DFT results

[HSE06] Al₁₈.₁₈O₆₃.₆₄Zr₁₈.₁₈ glass, Nb atom occupying a Zr site, site average (remark: this method missed its lab check; a learned potential made the glass): vertical level above valence band (charge +1 to 0) = 4.87 eV, vertical level below conduction band (charge +1 to 0) = 0.41 eV, vertical level above valence band (charge 0 to +1) = 2.48 eV, vertical level below conduction band (charge 0 to +1) = 2.79 eV, vertical level above valence band (charge -1 to 0) = 3.30 eV, vertical level below conduction band (charge -1 to 0) = 1.97 eV
[r²SCAN+rVV10] Al₀.₆Hf₀.₂₈Si₀.₁₂O₀.₇₈N₀.₆₁ glass (remark: a learned potential made the glass): mean Born charge (Al) = 2.81 e, mean Born charge (Hf) = 4.47 e, mean Born charge (N) = -2.58 e, mean Born charge (O) = -2.22 e, mean Born charge (Si) = 3.13 e